{"compound": "NaSrTa2O6", "space_group": "Cmmm", "method": "a learned potential, on slabs that it relaxed and DFT didn't", "weighted surface energy ⟨γ⟩ from the Wulff construction (slabs optimised with an ML potential, not with DFT) [J m⁻²]": 1.439, "relative area of the predominant {hkl} family on the equilibrium crystal shape (ECS), from MLIP-optimized slabs without DFT reoptimization [%]": 22, "flatness of the Wulff construction from slabs optimized with a machine-learned interatomic potential and not with DFT": 1.08, "elongation of the Wulff polyhedron based on surface slabs relaxed by a machine-learned force field instead of DFT": 1.06, "ECS sphericity from MLFF-relaxed slabs without DFT relaxation": 0.96}
{"compound": "Ba2MgOsO6", "space_group": "Fm-3m", "method": "a learned potential, on slabs that it relaxed and DFT didn't", "weighted surface energy ⟨γ⟩ from the Wulff construction (slabs optimised with an ML potential, not with DFT) [J m⁻²]": 1.234, "relative area of the predominant {hkl} family on the equilibrium crystal shape (ECS), from MLIP-optimized slabs without DFT reoptimization [%]": 55, "flatness of the Wulff construction from slabs optimized with a machine-learned interatomic potential and not with DFT": 1, "elongation of the Wulff polyhedron based on surface slabs relaxed by a machine-learned force field instead of DFT": 1, "ECS sphericity from MLFF-relaxed slabs without DFT relaxation": 0.96}
{"compound": "Zr3Nb2Ge3", "space_group": "P63/mcm", "method": "a learned potential, on slabs that it relaxed and DFT didn't", "weighted surface energy ⟨γ⟩ from the Wulff construction (slabs optimised with an ML potential, not with DFT) [J m⁻²]": 2.28, "relative area of the predominant {hkl} family on the equilibrium crystal shape (ECS), from MLIP-optimized slabs without DFT reoptimization [%]": 38, "flatness of the Wulff construction from slabs optimized with a machine-learned interatomic potential and not with DFT": 1.03, "elongation of the Wulff polyhedron based on surface slabs relaxed by a machine-learned force field instead of DFT": 1, "ECS sphericity from MLFF-relaxed slabs without DFT relaxation": 0.96}
{"compound": "Ba3Cu11", "space_group": "Immm", "system": "face: (1 0 0)", "method": "a learned potential, on slabs that it relaxed and DFT didn't", "weighted surface energy ⟨γ⟩ from the Wulff construction (slabs optimised with an ML potential, not with DFT) [J m⁻²]": 0.92, "relative area of the predominant {hkl} family on the equilibrium crystal shape (ECS), from MLIP-optimized slabs without DFT reoptimization [%]": 45, "flatness of the Wulff construction from slabs optimized with a machine-learned interatomic potential and not with DFT": 1.049, "elongation of the Wulff polyhedron based on surface slabs relaxed by a machine-learned force field instead of DFT": 1.04, "ECS sphericity from MLFF-relaxed slabs without DFT relaxation": 0.96, "relative area of the {100} form in the equilibrium morphology (slabs optimised with a machine-learning force field, not by DFT) [%]": 3}
{"compound": "La3Re2O10", "space_group": "C2/m", "method": "a learned potential, on slabs that it relaxed and DFT didn't", "weighted surface energy ⟨γ⟩ from the Wulff construction (slabs optimised with an ML potential, not with DFT) [J m⁻²]": 1.05, "relative area of the predominant {hkl} family on the equilibrium crystal shape (ECS), from MLIP-optimized slabs without DFT reoptimization [%]": 30, "flatness of the Wulff construction from slabs optimized with a machine-learned interatomic potential and not with DFT": 1.238, "elongation of the Wulff polyhedron based on surface slabs relaxed by a machine-learned force field instead of DFT": 1.12, "ECS sphericity from MLFF-relaxed slabs without DFT relaxation": 0.93}
{"compound": "α-Sr2VO4", "method": "a learned potential, on slabs that it relaxed and DFT didn't", "weighted surface energy ⟨γ⟩ from the Wulff construction (slabs optimised with an ML potential, not with DFT) [J m⁻²]": 1.05, "relative area of the predominant {hkl} family on the equilibrium crystal shape (ECS), from MLIP-optimized slabs without DFT reoptimization [%]": 36, "flatness of the Wulff construction from slabs optimized with a machine-learned interatomic potential and not with DFT": 1.249, "elongation of the Wulff polyhedron based on surface slabs relaxed by a machine-learned force field instead of DFT": 1, "ECS sphericity from MLFF-relaxed slabs without DFT relaxation": 0.90}
{"compound": "Ti3Nb2Ge3", "space_group": "P6_3/mcm", "method": "a learned potential, on slabs that it relaxed and DFT didn't", "weighted surface energy ⟨γ⟩ from the Wulff construction (slabs optimised with an ML potential, not with DFT) [J m⁻²]": 2.27, "relative area of the predominant {hkl} family on the equilibrium crystal shape (ECS), from MLIP-optimized slabs without DFT reoptimization [%]": 31, "flatness of the Wulff construction from slabs optimized with a machine-learned interatomic potential and not with DFT": 1.16, "elongation of the Wulff polyhedron based on surface slabs relaxed by a machine-learned force field instead of DFT": 1, "ECS sphericity from MLFF-relaxed slabs without DFT relaxation": 0.97}
{"compound": "BaSrPrNbO6", "space_group": "P-1", "method": "a learned potential, on slabs that it relaxed and DFT didn't", "weighted surface energy ⟨γ⟩ from the Wulff construction (slabs optimised with an ML potential, not with DFT) [J m⁻²]": 1.12, "relative area of the predominant {hkl} family on the equilibrium crystal shape (ECS), from MLIP-optimized slabs without DFT reoptimization [%]": 15, "flatness of the Wulff construction from slabs optimized with a machine-learned interatomic potential and not with DFT": 1.04, "elongation of the Wulff polyhedron based on surface slabs relaxed by a machine-learned force field instead of DFT": 1.04, "ECS sphericity from MLFF-relaxed slabs without DFT relaxation": 0.94}
{"compound": "Ta4AlGe", "space_group": "I422", "system": "face: (1 1 0)", "method": "a learned potential, on slabs that it relaxed and DFT didn't", "weighted surface energy ⟨γ⟩ from the Wulff construction (slabs optimised with an ML potential, not with DFT) [J m⁻²]": 2.73, "relative area of the predominant {hkl} family on the equilibrium crystal shape (ECS), from MLIP-optimized slabs without DFT reoptimization [%]": 38, "flatness of the Wulff construction from slabs optimized with a machine-learned interatomic potential and not with DFT": 1.11, "elongation of the Wulff polyhedron based on surface slabs relaxed by a machine-learned force field instead of DFT": 1, "ECS sphericity from MLFF-relaxed slabs without DFT relaxation": 0.97, "relative area of the {110} form in the equilibrium morphology (slabs optimised with a machine-learning force field, not by DFT) [%]": 0.00}
{"compound": "chalcopyrite BeGeP2", "system": "face: (1 1 0)", "method": "a learned potential, on slabs that it relaxed and DFT didn't", "weighted surface energy ⟨γ⟩ from the Wulff construction (slabs optimised with an ML potential, not with DFT) [J m⁻²]": 1.39, "relative area of the predominant {hkl} family on the equilibrium crystal shape (ECS), from MLIP-optimized slabs without DFT reoptimization [%]": 32, "flatness of the Wulff construction from slabs optimized with a machine-learned interatomic potential and not with DFT": 1, "elongation of the Wulff polyhedron based on surface slabs relaxed by a machine-learned force field instead of DFT": 1.05, "ECS sphericity from MLFF-relaxed slabs without DFT relaxation": 0.96, "relative area of the {110} form in the equilibrium morphology (slabs optimised with a machine-learning force field, not by DFT) [%]": 23}
{"compound": "RbCeTe2", "space_group": "R-3m", "system": "face: (0 0 1)", "method": "a learned potential, on slabs that it relaxed and DFT didn't", "weighted surface energy ⟨γ⟩ from the Wulff construction (slabs optimised with an ML potential, not with DFT) [J m⁻²]": 0.374, "relative area of the predominant {hkl} family on the equilibrium crystal shape (ECS), from MLIP-optimized slabs without DFT reoptimization [%]": 83, "flatness of the Wulff construction from slabs optimized with a machine-learned interatomic potential and not with DFT": 1.04, "elongation of the Wulff polyhedron based on surface slabs relaxed by a machine-learned force field instead of DFT": 1, "ECS sphericity from MLFF-relaxed slabs without DFT relaxation": 0.84, "relative area of the {001} form in the equilibrium morphology (slabs optimised with a machine-learning force field, not by DFT) [%]": 4}
{"compound": "V5GaC2", "space_group": "P6_3/mmc", "method": "a learned potential, on slabs that it relaxed and DFT didn't", "weighted surface energy ⟨γ⟩ from the Wulff construction (slabs optimised with an ML potential, not with DFT) [J m⁻²]": 2.88, "relative area of the predominant {hkl} family on the equilibrium crystal shape (ECS), from MLIP-optimized slabs without DFT reoptimization [%]": 30, "flatness of the Wulff construction from slabs optimized with a machine-learned interatomic potential and not with DFT": 1, "elongation of the Wulff polyhedron based on surface slabs relaxed by a machine-learned force field instead of DFT": 1.08, "ECS sphericity from MLFF-relaxed slabs without DFT relaxation": 0.95}
{"compound": "RuIr2", "space_group": "P-3m1", "method": "a learned potential, on slabs that it relaxed and DFT didn't", "weighted surface energy ⟨γ⟩ from the Wulff construction (slabs optimised with an ML potential, not with DFT) [J m⁻²]": 3.16, "relative area of the predominant {hkl} family on the equilibrium crystal shape (ECS), from MLIP-optimized slabs without DFT reoptimization [%]": 49, "flatness of the Wulff construction from slabs optimized with a machine-learned interatomic potential and not with DFT": 1.113, "elongation of the Wulff polyhedron based on surface slabs relaxed by a machine-learned force field instead of DFT": 1, "ECS sphericity from MLFF-relaxed slabs without DFT relaxation": 0.91}
{"compound": "Ba2Ag2Te3", "space_group": "C2/m", "method": "a learned potential, on slabs that it relaxed and DFT didn't", "weighted surface energy ⟨γ⟩ from the Wulff construction (slabs optimised with an ML potential, not with DFT) [J m⁻²]": 0.42, "relative area of the predominant {hkl} family on the equilibrium crystal shape (ECS), from MLIP-optimized slabs without DFT reoptimization [%]": 31, "flatness of the Wulff construction from slabs optimized with a machine-learned interatomic potential and not with DFT": 1.08, "elongation of the Wulff polyhedron based on surface slabs relaxed by a machine-learned force field instead of DFT": 1.12, "ECS sphericity from MLFF-relaxed slabs without DFT relaxation": 0.899}
{"compound": "Ni3(AsO4)2", "space_group": "Cmce", "method": "a learned potential, on slabs that it relaxed and DFT didn't", "weighted surface energy ⟨γ⟩ from the Wulff construction (slabs optimised with an ML potential, not with DFT) [J m⁻²]": 1.31, "relative area of the predominant {hkl} family on the equilibrium crystal shape (ECS), from MLIP-optimized slabs without DFT reoptimization [%]": 31, "flatness of the Wulff construction from slabs optimized with a machine-learned interatomic potential and not with DFT": 1.05, "elongation of the Wulff polyhedron based on surface slabs relaxed by a machine-learned force field instead of DFT": 1.016, "ECS sphericity from MLFF-relaxed slabs without DFT relaxation": 0.96}
{"compound": "Hf3SnO8", "space_group": "P2", "method": "a learned potential, on slabs that it relaxed and DFT didn't", "weighted surface energy ⟨γ⟩ from the Wulff construction (slabs optimised with an ML potential, not with DFT) [J m⁻²]": 1.74, "relative area of the predominant {hkl} family on the equilibrium crystal shape (ECS), from MLIP-optimized slabs without DFT reoptimization [%]": 30, "flatness of the Wulff construction from slabs optimized with a machine-learned interatomic potential and not with DFT": 1.1, "elongation of the Wulff polyhedron based on surface slabs relaxed by a machine-learned force field instead of DFT": 1.04, "ECS sphericity from MLFF-relaxed slabs without DFT relaxation": 0.94}
{"compound": "Tl-2212 (Tl2Ba2CaCu2O8)", "method": "a learned potential, on slabs that it relaxed and DFT didn't", "weighted surface energy ⟨γ⟩ from the Wulff construction (slabs optimised with an ML potential, not with DFT) [J m⁻²]": 0.963, "relative area of the predominant {hkl} family on the equilibrium crystal shape (ECS), from MLIP-optimized slabs without DFT reoptimization [%]": 46, "flatness of the Wulff construction from slabs optimized with a machine-learned interatomic potential and not with DFT": 1, "elongation of the Wulff polyhedron based on surface slabs relaxed by a machine-learned force field instead of DFT": 1.06, "ECS sphericity from MLFF-relaxed slabs without DFT relaxation": 0.95}
{"compound": "Sc4NiTe", "space_group": "Pnma", "method": "a learned potential, on slabs that it relaxed and DFT didn't", "weighted surface energy ⟨γ⟩ from the Wulff construction (slabs optimised with an ML potential, not with DFT) [J m⁻²]": 1.26, "relative area of the predominant {hkl} family on the equilibrium crystal shape (ECS), from MLIP-optimized slabs without DFT reoptimization [%]": 26, "flatness of the Wulff construction from slabs optimized with a machine-learned interatomic potential and not with DFT": 1.057, "elongation of the Wulff polyhedron based on surface slabs relaxed by a machine-learned force field instead of DFT": 1.16, "ECS sphericity from MLFF-relaxed slabs without DFT relaxation": 0.95}
{"compound": "Dy3GaO6", "space_group": "Cmc21", "method": "a learned potential, on slabs that it relaxed and DFT didn't", "weighted surface energy ⟨γ⟩ from the Wulff construction (slabs optimised with an ML potential, not with DFT) [J m⁻²]": 1.28, "relative area of the predominant {hkl} family on the equilibrium crystal shape (ECS), from MLIP-optimized slabs without DFT reoptimization [%]": 45, "flatness of the Wulff construction from slabs optimized with a machine-learned interatomic potential and not with DFT": 1.16, "elongation of the Wulff polyhedron based on surface slabs relaxed by a machine-learned force field instead of DFT": 1.2, "ECS sphericity from MLFF-relaxed slabs without DFT relaxation": 0.91}
{"compound": "mullite-type Bi2Fe4O9", "method": "a learned potential, on slabs that it relaxed and DFT didn't", "weighted surface energy ⟨γ⟩ from the Wulff construction (slabs optimised with an ML potential, not with DFT) [J m⁻²]": 1.03, "relative area of the predominant {hkl} family on the equilibrium crystal shape (ECS), from MLIP-optimized slabs without DFT reoptimization [%]": 24, "flatness of the Wulff construction from slabs optimized with a machine-learned interatomic potential and not with DFT": 1.04, "elongation of the Wulff polyhedron based on surface slabs relaxed by a machine-learned force field instead of DFT": 1, "ECS sphericity from MLFF-relaxed slabs without DFT relaxation": 0.93}
{"compound": "α-quartz SiO2", "space_group": "P3_221", "system": "face: (0 0 1)", "method": "a learned potential, on slabs that it relaxed and DFT didn't", "weighted surface energy ⟨γ⟩ from the Wulff construction (slabs optimised with an ML potential, not with DFT) [J m⁻²]": 1.34, "relative area of the predominant {hkl} family on the equilibrium crystal shape (ECS), from MLIP-optimized slabs without DFT reoptimization [%]": 100, "flatness of the Wulff construction from slabs optimized with a machine-learned interatomic potential and not with DFT": 1.113, "elongation of the Wulff polyhedron based on surface slabs relaxed by a machine-learned force field instead of DFT": 1, "ECS sphericity from MLFF-relaxed slabs without DFT relaxation": 0.80, "relative area of the {001} form in the equilibrium morphology (slabs optimised with a machine-learning force field, not by DFT) [%]": 0.00}
{"compound": "SrAu2Ge2", "space_group": "I4/mmm", "method": "a learned potential, on slabs that it relaxed and DFT didn't", "weighted surface energy ⟨γ⟩ from the Wulff construction (slabs optimised with an ML potential, not with DFT) [J m⁻²]": 0.94, "relative area of the predominant {hkl} family on the equilibrium crystal shape (ECS), from MLIP-optimized slabs without DFT reoptimization [%]": 44, "flatness of the Wulff construction from slabs optimized with a machine-learned interatomic potential and not with DFT": 1.2, "elongation of the Wulff polyhedron based on surface slabs relaxed by a machine-learned force field instead of DFT": 1, "ECS sphericity from MLFF-relaxed slabs without DFT relaxation": 0.95}
{"compound": "FeAlTiO5", "space_group": "Cmc2_1", "method": "a learned potential, on slabs that it relaxed and DFT didn't", "weighted surface energy ⟨γ⟩ from the Wulff construction (slabs optimised with an ML potential, not with DFT) [J m⁻²]": 1.18, "relative area of the predominant {hkl} family on the equilibrium crystal shape (ECS), from MLIP-optimized slabs without DFT reoptimization [%]": 46, "flatness of the Wulff construction from slabs optimized with a machine-learned interatomic potential and not with DFT": 1.01, "elongation of the Wulff polyhedron based on surface slabs relaxed by a machine-learned force field instead of DFT": 1.05, "ECS sphericity from MLFF-relaxed slabs without DFT relaxation": 0.87}
{"compound": "Sr7Os4O19", "space_group": "C2/m", "method": "a learned potential, on slabs that it relaxed and DFT didn't", "weighted surface energy ⟨γ⟩ from the Wulff construction (slabs optimised with an ML potential, not with DFT) [J m⁻²]": 0.88, "relative area of the predominant {hkl} family on the equilibrium crystal shape (ECS), from MLIP-optimized slabs without DFT reoptimization [%]": 18, "flatness of the Wulff construction from slabs optimized with a machine-learned interatomic potential and not with DFT": 1.221, "elongation of the Wulff polyhedron based on surface slabs relaxed by a machine-learned force field instead of DFT": 1.05, "ECS sphericity from MLFF-relaxed slabs without DFT relaxation": 0.93}